r2SCAN predicts that W on Ga's site near the interface of amorphous Al2O3 on β-Ga2O3(-201) (2.3 Å into the β-Ga2O3 from interface 1) (remark: one site in one model; shallow levels aren't counted) has an equilibrium charge state for EF at EV of β-Ga2O3 of 3 e and a stable charge state at EF = CBM of β-Ga2O3 of 1 e.

TASK gives an oxygen vacancy near the a-SiO2/β-Ga2O3(010) interface (β-Ga2O3 side of interface 1, 2.4 Å deep, site bound to 4 Ga atoms) (remark: one site in one model; shallow levels aren't counted) an equilibrium charge state for EF at EV of β-Ga2O3 of 2 e and a stable charge state at EF = CBM of β-Ga2O3 of 0.00 e.